[DD-PBE0 on HSE06 geometries] monoclinic HfO2 in P21/c, Nb on Hf's site next to a vacancy of O, charge -1, spin 1, on the O site with 4 Hf at a mean 2.20 Å, about C1 symmetry, nucleus: Nb with 6 O at 2.12 to 2.26 Å, part of the defect and with the most spin (remark: not checked against measurements): ⁹³Nb quadrupole coupling constant e²Qq/h = -29.1 MHz